Relaxed structures from a DFT study of B substituting for Si at the coincidence interface of C54 TiSi2(001) with bcc Ta(110)

They can include metastable forms and reference structures, such as a clean host or a free molecule. Learned potentials proposed many of the starting structures, and made any amorphous part.

A periodic cell (BSi71Ta60Ti36), relaxed in r2SCAN with the first 33 atoms held:
168
Lattice="7.1153 4.1324 0 -7.2 12.3972 0 -0.6965 -0.1469 22.2986" pbc="T T T"
Ta 2.035 4.507 18.835
Ta 0.564 1.54 19.219
Ta -2.115 6.433 19.221
Ta 0.659 7.025 19.24
Ta 3.507 7.469 19.218
Ta -0.79 9.544 19.167
Ta -2.353 11.867 19.162
Ta -3.794 14.383 19.241
Ta -1.022 14.981 19.207
Ta -0.773 4.052 19.287
Ta 4.842 4.965 19.277
Ta -3.633 8.828 19.296
Ta 0.491 12.584 19.294
Ta 2.095 10.055 19.424
Ta -5.242 11.346 19.424
Si 4.44 3.232 21.324
Si -0.367 5.791 21.334
Si -2.848 10.268 21.32
Si -0.292 11.151 21.319
Si 2.057 1.671 21.457
Si -0.278 2.968 21.527
Ti 2.036 4.512 21.451
Si 4.355 6.055 21.519
Si -3.042 7.256 21.472
Si 2.013 7.353 21.452
Si -0.079 14.169 21.454
Ti -0.282 0.277 21.595
Ti -2.762 4.611 21.595
Ti -0.439 8.493 21.567
Ti -2.695 12.928 21.564
Ti -5.122 8.642 21.68
Si 1.973 9.988 21.915
Si -5.097 11.433 21.916
Si 3.964 4.008 1.299
Si 1.47 5.325 1.295
Ti -0.879 6.699 1.331
Si -0.95 9.435 1.346
Si -0.82 12.27 1.341
Ti -0.887 15.021 1.305
Ti 1.563 2.576 1.399
Si -0.788 3.962 1.393
Si 6.223 5.368 1.37
Ti 3.874 6.748 1.394
Si 1.522 8.107 1.382
Si -3.279 13.614 1.365
Si -3.227 8.113 1.488
Si 3.885 9.448 1.523
Ti -3.174 10.836 1.523
Ti 1.406 10.866 1.511
Si -5.648 12.273 1.516
Si 1.454 13.594 1.459
Ti 3.872 2.626 3.492
Si 1.535 4.009 3.508
Si 6.291 3.999 3.495
Si -0.933 5.324 3.544
Si 3.808 5.327 3.497
Ti 1.478 6.706 3.505
Si -0.863 8.118 3.508
Ti -0.89 10.859 3.493
Si -0.949 13.619 3.454
Si 1.473 1.232 3.601
Ti -0.882 2.593 3.562
Ti -3.254 6.713 3.611
Si 3.894 8.106 3.605
Si 1.444 9.419 3.567
Si -3.298 9.456 3.622
Ti -5.654 10.858 3.581
Si -3.28 12.294 3.55
Si 1.527 12.261 3.577
Ti 5.051 4.695 5.631
Si 0.248 7.428 5.635
Si -2.118 11.534 5.601
Si -6.89 11.605 5.649
Ti 0.246 12.933 5.615
Si -2.108 14.318 5.553
Si 0.341 1.936 5.737
Si 2.636 3.275 5.66
Ti 0.3 4.625 5.668
Si 2.68 6.072 5.664
Si 4.984 7.405 5.74
Ti -2.088 8.738 5.726
Ti 2.635 8.784 5.739
Si -4.459 10.179 5.704
Si 0.284 10.219 5.687
Si 2.597 11.506 5.677
Ti -4.484 12.908 5.718
Si -2.028 6.011 5.796
Si 5.103 3.246 7.643
Si 0.189 6.09 7.65
Si -2.135 10.268 7.69
Ti -2.155 13.012 7.665
Si 0.194 14.345 7.652
Si 2.694 1.934 7.82
Ti 2.493 4.692 7.819
Si 5.015 6.022 7.834
Ti -4.378 8.735 7.766
Ti 0.231 8.893 7.833
Si 2.646 10.235 7.842
Si 0.147 11.624 7.811
Ti 0.337 0.506 7.883
Si 0.156 3.254 7.948
Si 2.495 7.368 7.889
Ti -2.203 4.636 8.035
Si -4.4 11.46 7.962
Si -2.08 7.319 8.065
Si 3.922 3.786 9.571
Si -5.813 9.505 9.558
Ti 0.645 6.987 9.894
Si 2.76 8.904 9.919
Ti 1.414 11.124 9.938
Ti -1.794 11.529 9.861
Ti -0.912 14.87 9.861
Ti 1.42 2.201 9.982
Ti 3.781 6.548 10.002
Si 6.003 5.139 10.098
Si -3.256 13.719 10.105
Si -0.888 3.884 10.248
Si -5.485 11.86 10.179
Si -3.481 8.708 10.304
Si -2.005 6.281 10.374
Si -0.489 9.31 10.394
Si 1.845 4.72 10.467
B -0.054 12.706 10.752
Ta 4.247 3.569 12.066
Ta -5.755 9.806 12.147
Ta 1.406 8.527 12.209
Ta -1.43 2.361 12.299
Ta -2.866 4.755 12.254
Ta -0.08 5.467 12.282
Ta -4.23 7.223 12.307
Ta -1.427 7.887 12.323
Ta -2.865 10.37 12.261
Ta -7.181 12.333 12.269
Ta -4.365 12.878 12.277
Ta -1.568 13.438 12.278
Ta -0.062 10.999 12.354
Ta 1.38 3.043 12.482
Ta 2.753 6.047 12.488
Ta 0.655 1.393 14.64
Ta -0.76 3.94 14.625
Ta 2.104 4.475 14.632
Ta 4.939 5.015 14.579
Ta -2.19 6.411 14.622
Ta 0.657 7.003 14.608
Ta 3.542 7.567 14.648
Ta -3.634 8.9 14.605
Ta -0.779 9.452 14.645
Ta 2.052 10.012 14.632
Ta -5.1 11.33 14.593
Ta -2.25 11.902 14.597
Ta 0.643 12.506 14.635
Ta -3.661 14.38 14.56
Ta -0.834 14.95 14.596
Ta -1.489 2.415 16.926
Ta 1.329 2.907 16.863
Ta 4.212 3.5 16.87
Ta -2.902 4.927 16.922
Ta -0.087 5.489 16.898
Ta 2.819 6.069 16.86
Ta -1.491 7.943 16.904
Ta 1.36 8.563 16.932
Ta -2.994 10.393 16.902
Ta -0.095 11.002 16.916
Ta -7.278 12.32 16.901
Ta -4.435 12.831 16.918
Ta -1.585 13.445 16.879
Ta -4.37 7.4 16.955
Ta -5.82 9.866 16.955

A periodic cell (BSi71Ta60Ti36), relaxed in r2SCAN with the first 33 atoms held:
168
Lattice="7.1153 4.1324 0 -7.2 12.3972 0 -0.6965 -0.1469 22.2986" pbc="T T T"
Ta 2.035 4.507 18.835
Ta 0.564 1.54 19.219
Ta -2.115 6.433 19.221
Ta 0.659 7.025 19.24
Ta 3.507 7.469 19.218
Ta -0.79 9.544 19.167
Ta -2.353 11.867 19.162
Ta -3.794 14.383 19.241
Ta -1.022 14.981 19.207
Ta -0.773 4.052 19.287
Ta 4.842 4.965 19.277
Ta -3.633 8.828 19.296
Ta 0.491 12.584 19.294
Ta 2.095 10.055 19.424
Ta -5.242 11.346 19.424
Si 4.44 3.232 21.324
Si -0.367 5.791 21.334
Si -2.848 10.268 21.32
Si -0.292 11.151 21.319
Si 2.057 1.671 21.457
Si -0.278 2.968 21.527
Ti 2.036 4.512 21.451
Si 4.355 6.055 21.519
Si -3.042 7.256 21.472
Si 2.013 7.353 21.452
Si -0.079 14.169 21.454
Ti -0.282 0.277 21.595
Ti -2.762 4.611 21.595
Ti -0.439 8.493 21.567
Ti -2.695 12.928 21.564
Ti -5.122 8.642 21.68
Si 1.973 9.988 21.915
Si -5.097 11.433 21.916
Si 3.973 3.991 1.302
Si 1.478 5.308 1.297
Ti -0.873 6.69 1.339
Si -0.81 12.259 1.345
Ti -0.882 15.005 1.313
Ti 1.564 2.558 1.402
Si -0.784 3.949 1.388
Si 6.227 5.352 1.375
Ti 3.879 6.734 1.395
Si 1.527 8.093 1.377
Si -0.947 9.422 1.355
Si -3.282 13.602 1.367
Si -3.218 8.102 1.486
Si 3.888 9.436 1.521
Ti -3.168 10.824 1.52
Ti 1.413 10.854 1.516
Si -5.641 12.265 1.515
Si 1.45 13.576 1.46
Ti 3.912 2.6 3.507
Si 1.567 3.989 3.503
Si 6.321 3.979 3.506
Si -0.912 5.308 3.542
Si 3.844 5.305 3.499
Ti 1.503 6.686 3.5
Si -0.854 8.106 3.528
Ti -0.871 10.835 3.502
Si -0.927 13.6 3.475
Si 1.511 1.207 3.615
Ti -0.851 2.579 3.558
Ti -3.236 6.697 3.609
Si 3.921 8.086 3.602
Si -3.262 9.445 3.63
Si 1.47 9.402 3.568
Ti -5.633 10.845 3.569
Si 1.542 12.24 3.584
Si -3.253 12.27 3.559
Ti 5.076 4.654 5.647
Si 0.285 7.404 5.626
Si -4.526 10.084 5.635
Si -2.039 11.574 5.58
Si -2.069 14.272 5.6
Si 0.352 1.908 5.727
Si 2.67 3.233 5.653
Ti 0.326 4.602 5.66
Si 2.714 6.035 5.651
Si -4.468 7.379 5.687
Si 5.011 7.376 5.742
Ti 2.681 8.769 5.733
Si 0.349 10.181 5.671
Si -6.839 11.574 5.678
Ti -4.446 12.808 5.735
Ti 0.271 12.902 5.651
Si -2 6.014 5.79
Ti -2.062 8.782 5.784
B -3.298 10.891 7.034
Si 0.252 6.056 7.637
Si 5.089 3.193 7.671
Si 0.204 14.344 7.674
Si 2.731 1.849 7.768
Ti 2.542 4.636 7.806
Si 5.05 6.003 7.838
Ti -4.33 8.787 7.78
Ti 0.339 8.848 7.809
Si 2.718 10.239 7.827
Si 0.257 11.56 7.805
Ti -2.087 12.897 7.799
Ti 0.293 0.512 7.871
Si 0.194 3.223 7.935
Si 2.558 7.311 7.863
Ti -2.149 4.616 8.029
Si -2.016 7.292 8.029
Si -1.85 10.06 8.178
Ti -3.782 11.278 9.37
Si 3.957 3.807 9.608
Si -5.8 9.596 9.587
Si 2.712 8.826 9.847
Ti 1.552 2.204 9.916
Ti 0.644 6.975 9.879
Ti 1.53 11.123 9.947
Ti -0.983 14.891 9.879
Ti 3.806 6.532 10.002
Si 6.09 5.172 10.123
Si -1.177 12.039 10.141
Si -3.149 13.713 10.216
Si -0.835 3.883 10.266
Si -1.977 6.299 10.343
Si -3.541 8.796 10.309
Si -0.484 9.411 10.315
Si -5.982 12.046 10.271
Si 1.832 4.714 10.461
Ta 4.083 3.52 12.127
Ta -5.72 9.925 12.105
Ta -2.827 10.514 12.132
Ta -2.928 4.84 12.212
Ta -1.445 7.982 12.239
Ta 1.38 8.561 12.18
Ta -1.535 2.399 12.314
Ta -0.122 5.51 12.281
Ta -4.268 7.372 12.323
Ta -0.017 11.042 12.312
Ta -4.473 12.9 12.27
Ta 1.256 3.041 12.438
Ta -7.364 12.319 12.389
Ta -1.54 13.502 12.363
Ta 2.7 6.066 12.476
Ta -0.815 3.978 14.623
Ta 2.037 4.498 14.631
Ta 4.86 5.039 14.599
Ta -2.215 6.456 14.601
Ta 0.615 7.051 14.591
Ta 3.496 7.608 14.627
Ta -3.65 8.946 14.589
Ta -0.795 9.502 14.592
Ta 2.031 10.05 14.616
Ta -5.132 11.36 14.585
Ta -2.278 11.938 14.574
Ta 0.633 12.541 14.611
Ta -3.736 14.392 14.576
Ta 0.601 1.432 14.663
Ta -0.893 14.957 14.658
Ta -1.518 2.44 16.932
Ta 1.293 2.926 16.869
Ta 4.172 3.507 16.879
Ta -2.926 4.953 16.913
Ta -0.111 5.513 16.887
Ta 2.792 6.09 16.857
Ta -4.382 7.418 16.943
Ta -1.507 7.966 16.883
Ta 1.343 8.579 16.931
Ta -3 10.411 16.889
Ta -0.102 11.013 16.91
Ta -7.312 12.338 16.916
Ta -4.462 12.839 16.921
Ta -1.6 13.442 16.882
Ta -5.827 9.882 16.951

A periodic cell (BSi71Ta60Ti36), relaxed in r2SCAN with the first 33 atoms held:
168
Lattice="7.1153 4.1324 0 -7.2 12.3972 0 -0.6965 -0.1469 22.2986" pbc="T T T"
Ta 2.035 4.507 18.835
Ta 0.564 1.54 19.219
Ta -2.115 6.433 19.221
Ta 0.659 7.025 19.24
Ta 3.507 7.469 19.218
Ta -0.79 9.544 19.167
Ta -2.353 11.867 19.162
Ta -3.794 14.383 19.241
Ta -1.022 14.981 19.207
Ta -0.773 4.052 19.287
Ta 4.842 4.965 19.277
Ta -3.633 8.828 19.296
Ta 0.491 12.584 19.294
Ta 2.095 10.055 19.424
Ta -5.242 11.346 19.424
Si 4.44 3.232 21.324
Si -0.367 5.791 21.334
Si -2.848 10.268 21.32
Si -0.292 11.151 21.319
Si 2.057 1.671 21.457
Si -0.278 2.968 21.527
Ti 2.036 4.512 21.451
Si 4.355 6.055 21.519
Si -3.042 7.256 21.472
Si 2.013 7.353 21.452
Si -0.079 14.169 21.454
Ti -0.282 0.277 21.595
Ti -2.762 4.611 21.595
Ti -0.439 8.493 21.567
Ti -2.695 12.928 21.564
Ti -5.122 8.642 21.68
Si 1.973 9.988 21.915
Si -5.097 11.433 21.916
Si 3.972 4.003 1.304
Si 1.479 5.327 1.297
Ti -0.868 6.708 1.334
Ti -0.879 15.019 1.312
Ti 1.569 2.58 1.397
Si -0.78 3.967 1.387
Si 6.232 5.368 1.368
Ti 3.883 6.75 1.394
Si 1.529 8.115 1.378
Si -0.936 9.446 1.366
Si -0.809 12.276 1.355
Si -3.275 13.615 1.378
Si -3.213 8.124 1.486
Si 3.897 9.458 1.52
Ti -3.166 10.845 1.531
Ti 1.42 10.878 1.518
Si -5.639 12.274 1.516
Si 1.459 13.598 1.466
Ti -0.861 2.597 3.55
Ti 3.902 2.621 3.517
Si 1.558 4.011 3.51
Si 6.31 3.997 3.497
Si -0.907 5.33 3.538
Si 3.833 5.326 3.497
Ti 1.501 6.713 3.502
Si -0.841 8.124 3.521
Ti -0.874 10.872 3.53
Si -0.921 13.623 3.481
Si 1.495 1.24 3.588
Ti -3.233 6.722 3.606
Si 3.915 8.11 3.592
Si 1.466 9.432 3.573
Si -3.272 9.462 3.634
Ti -5.624 10.865 3.59
Si -3.243 12.291 3.57
Si 1.543 12.266 3.591
Ti 5.071 4.685 5.629
Si 0.29 7.43 5.648
Si -6.885 11.596 5.643
Ti 0.287 12.941 5.646
Si -2.072 14.286 5.613
Si 0.362 1.943 5.715
Si -2.099 3.275 5.718
Si 2.66 3.278 5.671
Ti 0.325 4.649 5.672
Si 2.711 6.074 5.654
Si -4.47 7.409 5.689
Ti -2.051 8.762 5.746
Ti 2.679 8.797 5.723
Si -4.413 10.209 5.711
Si 0.336 10.197 5.679
Si -2.107 11.549 5.688
Ti -4.472 12.936 5.693
Si -1.994 6.028 5.77
Si 5.126 3.243 7.655
Si 0.24 6.111 7.684
Si 0.277 14.366 7.678
Si 2.736 1.933 7.833
Ti 2.533 4.702 7.815
Si 5.048 6.034 7.811
Ti -4.259 8.792 7.793
Si -1.978 10.296 7.784
Si 2.735 10.251 7.822
Si 0.296 11.58 7.806
Ti 0.342 0.528 7.864
Si 0.194 3.265 7.907
Si 2.562 7.37 7.86
Ti 0.327 8.894 7.871
Si -4.458 11.563 7.861
Ti -2.08 12.972 7.854
Ti -2.153 4.619 7.983
Si -2.037 7.278 8.007
Si 3.979 3.862 9.583
Si -5.659 9.577 9.588
Ti 1.423 2.313 9.949
Ti 0.789 7.081 9.909
Si 2.842 8.873 9.877
Ti 1.507 11.018 9.93
Ti -0.908 14.972 9.859
Ti 3.825 6.558 9.987
Ti -3.11 11.077 9.957
Si 6.073 5.196 10.088
Si -5.649 12.029 10.126
Si -0.641 12.373 10.075
Si -3.269 13.767 10.13
Si -0.88 3.837 10.204
Si -1.746 6.187 10.23
Si -3.531 8.575 10.365
B 0.068 9.215 10.448
Si 1.902 4.759 10.469
Ta 4.184 3.518 12.086
Ta -1.344 7.984 12.104
Ta -5.879 9.76 12.09
Ta -2.824 4.83 12.196
Ta 1.477 8.55 12.227
Ta -0.17 10.867 12.184
Ta -1.437 2.391 12.302
Ta -0.048 5.501 12.253
Ta -7.253 12.307 12.288
Ta -4.44 12.847 12.257
Ta -1.647 13.375 12.282
Ta -4.32 7.253 12.388
Ta 1.365 3.057 12.488
Ta 2.792 6.056 12.49
Ta -3.029 10.26 12.472
Ta 0.626 1.388 14.639
Ta -0.762 3.963 14.612
Ta 2.091 4.491 14.633
Ta 4.923 5.018 14.579
Ta -2.174 6.435 14.558
Ta 0.649 7.016 14.589
Ta 3.549 7.592 14.634
Ta -3.705 8.859 14.647
Ta -0.808 9.442 14.582
Ta 2.028 10.005 14.643
Ta -5.162 11.304 14.592
Ta -2.299 11.91 14.633
Ta 0.557 12.448 14.57
Ta -3.712 14.37 14.565
Ta -0.892 14.914 14.587
Ta -1.497 2.425 16.925
Ta 1.315 2.909 16.864
Ta 4.198 3.498 16.872
Ta -2.9 4.94 16.907
Ta -0.089 5.495 16.888
Ta 2.82 6.077 16.861
Ta -1.498 7.942 16.882
Ta 1.352 8.559 16.921
Ta -5.856 9.848 16.95
Ta -3.021 10.389 16.911
Ta -0.12 10.993 16.902
Ta -7.3 12.312 16.892
Ta -4.466 12.825 16.925
Ta -1.611 13.434 16.876
Ta -4.393 7.387 16.962

A slab (BSi71Ta60Ti36), relaxed in r2SCAN with the first 33 atoms held:
168
Lattice="7.1153 4.1324 0 -7.2 12.3972 0 0 0 33.49" pbc="T T F"
Ta 2.035 4.507 12.971
Ta -0.79 9.544 13.303
Ta -2.353 11.867 13.297
Ta -1.022 14.981 13.343
Ta 0.564 1.54 13.354
Ta 3.406 1.986 13.377
Ta -0.773 4.052 13.422
Ta 4.842 4.965 13.412
Ta -2.115 6.433 13.356
Ta 0.659 7.025 13.376
Ta 3.507 7.469 13.354
Ta -3.633 8.828 13.431
Ta 0.491 12.584 13.43
Ta 2.095 10.055 13.56
Ta -5.242 11.346 13.56
Si 4.44 3.232 15.46
Si -0.367 5.791 15.47
Si -2.848 10.268 15.456
Si -0.292 11.151 15.455
Si 2.057 1.671 15.593
Ti 2.036 4.512 15.587
Si -3.042 7.256 15.608
Si 2.013 7.353 15.588
Si -0.079 14.169 15.589
Si -0.278 2.968 15.663
Ti 6.833 4.409 15.73
Si 4.355 6.055 15.655
Ti -0.439 8.493 15.702
Ti 4.353 8.743 15.731
Ti -2.695 12.928 15.699
Ti 1.993 12.774 15.815
Si 1.973 9.988 16.05
Si -5.097 11.433 16.051
Ta 1.314 2.972 6.507
Ta 4.163 3.527 6.511
Ta -0.099 5.486 6.513
Ta 2.75 6.041 6.508
Ta 5.59 6.573 6.518
Ta -1.557 7.955 6.532
Ta 1.312 8.522 6.531
Ta 4.16 9.089 6.517
Ta -2.995 10.424 6.543
Ta -0.142 10.983 6.543
Ta 2.704 11.54 6.54
Ta -4.448 12.887 6.529
Ta -1.579 13.453 6.53
Ta 1.275 14.001 6.538
Ta -0.18 16.454 6.515
Ta 0.605 1.456 8.72
Ta -0.817 3.963 8.709
Ta 2.033 4.507 8.686
Ta 4.882 5.051 8.707
Ta -2.239 6.445 8.747
Ta 0.606 7.007 8.72
Ta 3.459 7.557 8.721
Ta -0.834 9.474 8.749
Ta -2.303 11.934 8.747
Ta -3.742 14.402 8.718
Ta -0.898 14.964 8.743
Ta -3.698 8.911 8.771
Ta 2.022 10.036 8.767
Ta -5.159 11.373 8.764
Ta 0.561 12.497 8.77
Ta 1.278 2.922 10.995
Ta 4.162 3.523 11.012
Ta 6.998 4.079 11.043
Ta -0.098 5.489 11.016
Ta 2.787 6.091 10.993
Ta 5.591 6.574 11.048
Ta -1.533 7.944 11.043
Ta 4.183 9.069 11.049
Ta -1.605 13.463 11.037
Ta 1.333 8.558 11.071
Ta -3.012 10.414 11.061
Ta -0.126 10.993 11.063
Ta 2.705 11.528 11.111
Ta -4.469 12.851 11.069
Ta 1.272 14.013 11.108
Si 3.286 3.849 17.742
Si 0.789 5.178 17.742
Ti 0.88 2.432 17.834
Si -1.468 3.813 17.812
Si 5.541 5.212 17.804
Ti -1.561 6.551 17.762
Ti 3.194 6.596 17.826
Si 0.837 7.956 17.814
Si -1.629 9.283 17.808
Si -1.503 12.128 17.798
Si -3.969 13.463 17.817
Ti -1.568 14.868 17.751
Si -3.9 7.972 17.907
Si 3.202 9.304 17.95
Si -6.329 12.123 17.948
Si 0.768 13.45 17.899
Ti -3.853 10.694 17.951
Ti 0.724 10.725 17.952
Si 5.658 3.844 19.937
Si 3.164 5.17 19.938
Si -1.503 7.95 19.945
Si -1.613 13.47 19.938
Si 0.832 1.084 20.013
Ti 3.231 2.471 19.962
Si 0.893 3.863 19.959
Si -1.58 5.17 19.955
Ti 0.837 6.559 19.964
Ti 5.587 6.578 19.972
Si 3.236 7.951 20.009
Si -3.969 9.307 20.035
Si 0.784 9.275 20
Ti -1.563 10.707 19.971
Ti 3.193 10.704 20.024
Si -3.909 12.137 20.003
Si 0.836 12.113 20.027
Ti 0.804 14.846 20.023
Si -0.306 1.79 22.121
Si 2.01 3.152 22.121
Ti -0.351 4.528 22.118
Ti 4.418 4.503 22.055
Si -2.679 5.883 22.142
Si 2.056 5.904 22.138
Si -0.392 7.226 22.136
Si 4.383 7.271 22.13
Ti -2.731 8.633 22.109
Ti 2.005 8.625 22.126
Si -5.086 10.046 22.128
Si -0.348 10.006 22.11
Si -2.787 11.386 22.112
Si 1.952 11.387 22.107
Ti -5.141 12.791 22.115
Ti -0.389 12.791 22.104
Si -2.735 14.17 22.093
Si -0.445 15.528 22.116
Si 4.334 5.854 24.114
Si 4.378 3.12 24.224
Si -0.268 3.175 24.224
Si -2.96 7.265 24.186
Si 2.065 10.046 24.241
Si -0.384 11.379 24.214
Ti 1.975 12.786 24.239
Si -0.335 14.17 24.239
Si 2.062 1.773 24.252
Ti 6.76 4.529 24.277
Si -0.277 5.901 24.288
Si 2.026 7.268 24.304
Ti -0.314 8.645 24.281
Si -2.712 10.001 24.273
Si -5.169 11.395 24.251
Ti -2.762 12.779 24.266
Ti 2.016 4.543 24.381
Ti 4.398 8.625 24.361
B 5.638 6.377 25.552
Si -1.833 6.563 26.06
Ti 3.419 6.448 26.342
Si 2.559 8.833 26.317
Si -1.422 12.017 26.31
Ti -1.609 14.724 26.323
Ti 0.775 2.412 26.359
Si 3.397 3.647 26.45
Ti 0.631 6.985 26.415
Si -1.6 9.432 26.412
Ti -3.913 10.716 26.379
Ti 0.801 10.687 26.365
Si -6.258 12.05 26.388
Si 0.773 13.447 26.427
Si -4.103 13.508 26.38
Si -4.206 8.114 26.599
Si 5.939 4.842 26.854
Si 1.553 4.77 27.182

A slab (BSi71Ta60Ti36), relaxed in r2SCAN with the first 33 atoms held:
168
Lattice="7.1153 4.1324 0 -7.2 12.3972 0 0 0 33.49" pbc="T T F"
Ta 2.035 4.507 12.971
Ta -0.79 9.544 13.303
Ta -2.353 11.867 13.297
Ta -1.022 14.981 13.343
Ta 0.564 1.54 13.354
Ta 3.406 1.986 13.377
Ta -0.773 4.052 13.422
Ta 4.842 4.965 13.412
Ta -2.115 6.433 13.356
Ta 0.659 7.025 13.376
Ta 3.507 7.469 13.354
Ta -3.633 8.828 13.431
Ta 0.491 12.584 13.43
Ta 2.095 10.055 13.56
Ta -5.242 11.346 13.56
Si 4.44 3.232 15.46
Si -0.367 5.791 15.47
Si -2.848 10.268 15.456
Si -0.292 11.151 15.455
Si 2.057 1.671 15.593
Ti 2.036 4.512 15.587
Si -3.042 7.256 15.608
Si 2.013 7.353 15.588
Si -0.079 14.169 15.589
Si -0.278 2.968 15.663
Ti 6.833 4.409 15.73
Si 4.355 6.055 15.655
Ti -0.439 8.493 15.702
Ti 4.353 8.743 15.731
Ti -2.695 12.928 15.699
Ti 1.993 12.774 15.815
Si 1.973 9.988 16.05
Si -5.097 11.433 16.051
Ta 1.314 2.972 6.508
Ta 4.163 3.527 6.512
Ta -0.099 5.486 6.513
Ta 2.75 6.041 6.508
Ta 5.59 6.573 6.518
Ta -1.557 7.955 6.532
Ta 1.312 8.522 6.531
Ta 4.16 9.089 6.517
Ta -2.995 10.424 6.543
Ta -0.142 10.983 6.543
Ta 2.704 11.539 6.54
Ta -4.447 12.887 6.53
Ta -1.579 13.453 6.53
Ta 1.274 14.001 6.539
Ta -0.18 16.454 6.515
Ta 0.605 1.456 8.72
Ta -0.818 3.963 8.709
Ta 2.032 4.506 8.686
Ta 4.882 5.051 8.707
Ta -2.239 6.445 8.746
Ta 0.606 7.007 8.72
Ta 3.459 7.557 8.721
Ta -0.834 9.474 8.749
Ta -2.303 11.934 8.747
Ta -3.742 14.402 8.718
Ta -0.898 14.964 8.743
Ta -3.698 8.911 8.771
Ta 2.022 10.036 8.766
Ta -5.159 11.373 8.764
Ta 0.561 12.496 8.77
Ta 1.278 2.922 10.995
Ta 4.162 3.523 11.012
Ta 6.998 4.079 11.043
Ta -0.098 5.489 11.016
Ta 2.787 6.09 10.993
Ta 5.591 6.574 11.048
Ta -1.533 7.944 11.042
Ta 4.183 9.068 11.049
Ta -1.604 13.463 11.037
Ta 1.332 8.557 11.07
Ta -3.012 10.414 11.061
Ta -0.126 10.993 11.063
Ta 2.705 11.528 11.111
Ta -4.469 12.851 11.069
Ta 1.273 14.013 11.108
Si 3.286 3.859 17.74
Si 0.787 5.179 17.748
Ti -1.569 14.871 17.745
Ti 0.881 2.437 17.835
Si -1.464 3.817 17.825
Si 5.54 5.219 17.811
Ti -1.558 6.549 17.762
Ti 3.196 6.598 17.829
Si 0.843 7.95 17.819
Si -1.628 9.276 17.811
Si -1.505 12.124 17.792
Si -3.967 13.466 17.811
Si -3.898 7.964 17.907
Ti -3.855 10.689 17.949
Si -6.331 12.128 17.945
Si 0.766 13.446 17.891
Si 3.198 9.298 17.956
Ti 0.724 10.716 17.953
Ti 3.222 2.474 19.949
Si 5.64 3.851 19.931
Si 3.164 5.171 19.948
Si -1.618 13.474 19.918
Si 0.823 1.087 20.011
Si 0.892 3.867 19.97
Si -1.582 5.172 19.967
Ti 0.837 6.558 19.976
Ti 5.591 6.577 19.998
Si -1.497 7.945 19.952
Si 3.248 7.947 20.029
Si -3.964 9.303 20.035
Si 0.79 9.271 20.012
Ti -1.554 10.705 19.964
Ti 3.192 10.705 20.035
Si -3.916 12.138 19.988
Si 0.852 12.113 20.015
Ti 0.809 14.841 20.006
Si 2 3.135 22.142
Ti -0.346 4.519 22.135
Ti 4.421 4.524 22.078
Si -2.67 5.893 22.144
Si 2.069 5.896 22.143
Si -0.39 7.233 22.149
Ti -2.728 8.624 22.115
Ti 2.007 8.629 22.146
Si -5.103 10.03 22.13
Si -0.345 10.009 22.131
Si -2.783 11.378 22.077
Si 1.94 11.396 22.124
Ti -5.136 12.799 22.1
Ti -0.405 12.762 22.063
Si -2.745 14.199 22.053
Si -0.419 15.552 22.084
Si -0.29 1.775 22.152
Si 4.369 7.249 22.154
Si -0.465 14.143 24.072
Si 4.399 3.128 24.199
Si 4.498 5.854 24.246
Si -2.965 7.278 24.209
Si -2.758 10.025 24.248
Si 2.016 10.08 24.24
Si -0.45 11.403 24.247
Si -5.023 11.451 24.178
Ti -2.726 12.801 24.186
Si 2.145 1.742 24.316
Si -0.287 3.127 24.283
Ti 6.888 4.441 24.29
Si -0.276 5.883 24.274
Si 1.997 7.246 24.294
Ti -0.325 8.658 24.322
Ti 1.93 12.799 24.296
Ti 2.039 4.533 24.371
Ti 4.358 8.624 24.374
B 0.803 14.781 25.479
Si -1.874 6.409 26.086
Si 2.413 8.82 26.281
Ti -1.458 14.817 26.272
Ti 0.887 2.308 26.402
Si -1.417 3.474 26.373
Si 3.442 3.661 26.428
Si 5.574 5.079 26.357
Ti 3.308 6.423 26.386
Ti 0.558 6.97 26.407
Si -1.677 9.605 26.406
Ti -4.046 10.694 26.357
Ti 0.739 10.701 26.367
Si -1.547 12.165 26.364
Si -4.038 7.987 26.527
Si -3.834 13.425 26.472
Si 0.925 13.255 26.773
Si 1.463 4.676 27.061
